| Compound | Space group | System | Functional | Remark | Result | experiment |
|---|---|---|---|---|---|---|
| stannite HgCu₂GeS₄ | - | -3% biaxial strain parallel to (110), zero out-of-plane strain | LDA | - | theoretical band gap 0.35 eV | unstrained HgCu2GeS4 (high-temperature orthorhombic, Pmn21): band gap = 1.6 eV |
| Pb₂CsF₅ | I4/mmm | - | r2SCAN+rVV10 | - | theoretical smallest direct gap 4.056 eV | - |
| In₂Ru₂LaB | P4/mmm | - | BEEF-vdW | - | formation energy -0.33 eV per atom | - |
| RuV₅ | P4/mmm | - | PBEsol | - | volume 13.0 Å³ per atom | - |
| ScSe₃ | Cmcm | under uniaxial strain of +2.4% in the [010] direction | rev-vdW-DF2 | - | density of states within about 0.2 eV of the Fermi level 0.198 states/eV per atom; energy relative to the unstrained cell 1.826 meV/atom; uniaxial stress, positive in tension 1.273 GPa | - |
| Xe | Fmmm | - | rVV10 | - | energy relative to the fcc structure 33.72 meV/atom | - |
| AlFeCu₂O₄ | P3̄m1 | (101̄0) in-plane biaxial strain of +3% | r2SCAN | - | largest spin moment on one atom 4.062 μB | - |
| MgAg₇ | Fmmm | - | rMS-RPBEl | - | formation energy -0.09 eV per atom | - |
| Cu₄Si₂TeSe₅ | Cm | - | PET-MAD-S 1.6 (machine-learned potential) | without LO-TO splitting | highest zone-center phonon 427 cm⁻¹ | - |
| CdMnSc₂C | P4/mmm | fixed Sc₂MnAuC cell | HSE03 | - | magnetic moment 0.65 μB per atom | - |
| Au2Bi3 | P63/mmc | - | HSE06 | - | volume 27.3 Å³ per atom | - |
| Ga₄Al₃P₆As | R3m | - | r2SCAN0 | - | theoretical smallest direct gap 3.249 eV | - |
| Al₅RuSc | P4/mmm | - | vdW-DF2 | - | theoretical band gap 0.00 eV | - |
| Al₃Mo₂ | I4/mmm | (001) in-plane biaxial strain of -2.4% | r2SCAN | - | volume 14.9 Å³ per atom | - |
| BaSb₃ | P2₁/c | - | PBEsol | doubtful: the gap is so narrow that the bands may be inverted | electron effective mass 0.31 electron masses | - |
| Sc₆Mg₂O | Fm3̄m | - | PET-OMAD-S (machine-learned potential) | - | volume 20.2 Å³ per atom | - |